## rhodium boride (Rh$_{7}$B$_{3}$) (P6$_{3}$mc, No. 186)
revTPSS results
net spin moment: 0.00 μ_B/atom

## Pd$_{2}$Pt$_{5}$Zn intermetallic (I4/mmm, No. 139)
r2SCAN meta-GGA results
net spin moment: 0.00 μ_B/atom

## Zn$_{3}$N$_{4}$Te (Pmn2$_{1}$, No. 31)
r2SCAN meta-GGA results
net spin moment: 0.00 μ_B/atom

## calcium manganese ruthenium oxide (Ca$_{7}$MnRu$_{16}$O$_{48}$) (P-31m, No. 162)
r2SCAN meta-GGA results
remark: the magnetic order is undecided
net spin moment: 0.07 μ_B/atom

## yttrium manganese germanide (YMnGe) (Pnma, No. 62)
r2SCAN meta-GGA results
net spin moment: 0.00 μ_B/atom

## Sr4GeN4 (C2/c)
r2SCAN meta-GGA results
net spin moment: 0.00 μ_B/atom

## VO$_{5}$P (P4/n, No. 85)
r2SCAN meta-GGA results
net spin moment: 0.00 μ_B/atom

## erbium tungsten nitride (ErWN$_{2}$) (Pnma, No. 62)
r2SCAN meta-GGA results
remark: 4f moments left out
net spin moment: 0.00 μ_B/atom

## Fe$_{2}$Ba$_{2}$OS$_{2}$F$_{2}$ (I4/mmm, No. 139)
r2SCAN meta-GGA results
net spin moment: 0.00 μ_B/atom

## rhombohedral Bi$_{2}$Te$_{3}$ (R-3m, No. 166)
r2SCAN+U+rVV10 results
net spin moment: 0.00 μ_B/atom

## lanthanum magnesium silicide (La$_{2}$MgSi$_{2}$) (P4/mbm, No. 127)
r2SCAN meta-GGA results
net spin moment: 0.00 μ_B/atom

## lead zirconium titanium oxide (Pb$_{5}$ZrTi$_{4}$O$_{15}$) (Cmm2, No. 35)
r2SCAN+U results
net spin moment: 0.00 μ_B/atom

## alpha-MnMoO4 (C2/m)
r2SCAN+U results
net spin moment: 0.00 μ_B/atom

## radium thulium indium selenide (Ra$_{2}$TmInSe$_{5}$) (Cmc2$_{1}$, No. 36)
r2SCAN+rVV10 results
remark: 4f moments left out
net spin moment: 0.00 μ_B/atom

## tetragonal InTlTe$_{2}$ (I4/mcm, No. 140)
r2SCAN meta-GGA results
net spin moment: 0.00 μ_B/atom

## ScAuAl intermetallic (P-62c, No. 190)
r2SCAN+rVV10 results
net spin moment: 0.00 μ_B/atom

## CdIn4Sb4Se (R3m)
r2SCAN+rVV10 results
net spin moment: 0.00 μ_B/atom

## NbHTe2 (P63/mmc)
r2SCAN+rVV10 results
net spin moment: 0.00 μ_B/atom

## cubic TiBaO$_{3}$ (Pm-3m, No. 221)
r2SCAN+rVV10 results
net spin moment: 0.00 μ_B/atom

## Cs$_{2}$CdFeC$_{6}$N$_{6}$ (Fm-3m, No. 225)
r2SCAN meta-GGA results
net spin moment: 0.00 μ_B/atom

## Al$_{31}$Bi intermetallic (Pm-3m, No. 221)
r2SCAN meta-GGA results
net spin moment: 0.00 μ_B/atom

## Mg$_{2}$GeO$_{4}$ (I4/mmm, No. 139)
r2SCAN meta-GGA results
net spin moment: 0.00 μ_B/atom

## B2 RuV (Pm-3m, No. 221)
r2SCAN meta-GGA results
net spin moment: 0.40 μ_B/atom

## Hf$_{2}$Ni$_{7}$ intermetallic (C2/m, No. 12)
r2SCAN meta-GGA results
net spin moment: 0.00 μ_B/atom